{"formula": "ReMoS4", "case": "sheet, +1.6% uniaxial strain in its plane, at right angles to a shortest lattice vector, other dimensions held", "xc": "PBE+rVV10L", "density of states within about 0.2 eV of the Fermi energy [states/eV per atom]": 0.495}
{"formula": "HfNbO4", "sg": "R-3m", "case": "on the lattice of HfTiO4", "xc": "RPBE+U", "density of states within about 0.2 eV of the Fermi energy [states/eV per atom]": 1.016}
{"formula": "Cu3CTe", "sg": "Pmmm", "xc": "SCAN", "density of states within about 0.2 eV of the Fermi energy [states/eV per atom]": 0.661}
{"formula": "L10 MnPd", "sg": "P4/mmm", "xc": "DFT-PBEsol", "remark": "not the ground state; doubtful", "density of states within about 0.2 eV of the Fermi energy [states/eV per atom]": 0.444}
{"formula": "CoPdSi2", "sg": "Pmm2", "case": "on the lattice of CoNiSi2", "xc": "DFT-PBE", "density of states within about 0.2 eV of the Fermi energy [states/eV per atom]": 0.351, "average electron speed at the Fermi level [10⁵ m/s]": 4.191, "spin polarization near EF [%]": -29.60, "maximum atom-resolved spin moment [Bohr magnetons]": 0.307}
{"formula": "WVO4", "sg": "Cmmm", "case": "+2.4% uniaxial strain along [100]", "xc": "DFT (LDA)", "density of states within about 0.2 eV of the Fermi energy [states/eV per atom]": 0.665, "spin polarization near EF [%]": 8.33, "maximum atom-resolved spin moment [Bohr magnetons]": 0.910}
{"formula": "HfZrVN3", "sg": "P3m1", "case": "+4.5% shear strain between [11-20] and [0001]", "xc": "DFT-PBEsol", "remark": "doubtful", "density of states within about 0.2 eV of the Fermi energy [states/eV per atom]": 0.505}
{"formula": "SnReSe4", "sg": "P-6m2", "case": "on the lattice of SnReS4", "xc": "rev-vdW-DF2", "density of states within about 0.2 eV of the Fermi energy [states/eV per atom]": 0.687}
{"formula": "NbZrO4", "sg": "P-4m2", "xc": "DFT-PBE", "density of states within about 0.2 eV of the Fermi energy [states/eV per atom]": 0.644}
{"formula": "Au4PbGeP4", "sg": "Amm2", "xc": "vdW-DF2", "density of states within about 0.2 eV of the Fermi energy [states/eV per atom]": 0.396}
{"formula": "InAlNSb", "sg": "Pm", "case": "+1.6% biaxial strain in the (001) plane", "xc": "optB88-vdW", "density of states within about 0.2 eV of the Fermi energy [states/eV per atom]": 0.280}
{"formula": "cubic SrNbO3", "case": "-0.5% uniaxial strain along [110]", "xc": "WC", "density of states within about 0.2 eV of the Fermi energy [states/eV per atom]": 0.248}
{"formula": "famatinite Cu3SbS4", "case": "+1.5% biaxial strain in the (001) plane, other dimensions held", "xc": "DFT-r2SCAN", "remark": "doubtful", "density of states within about 0.2 eV of the Fermi energy [states/eV per atom]": 0.164}
{"formula": "AuAg3In4", "sg": "P3m1", "case": "+0.8% uniaxial strain along [0001]", "xc": "DFT-PBEsol", "density of states within about 0.2 eV of the Fermi energy [states/eV per atom]": 0.318, "energy difference ΔE with respect to the unstrained lattice [meV/atom]": 0.281, "uniaxial stress (+ tensile, − compressive) [GPa]": 0.554}
{"formula": "YHg", "sg": "Pm-3m", "xc": "LAK", "density of states within about 0.2 eV of the Fermi energy [states/eV per atom]": 0.714, "average electron speed at the Fermi level [10⁵ m/s]": 5.366}
{"formula": "TiWO5", "sg": "Amm2", "xc": "vdW-DF-C09", "remark": "doubtful", "density of states within about 0.2 eV of the Fermi energy [states/eV per atom]": 0.094}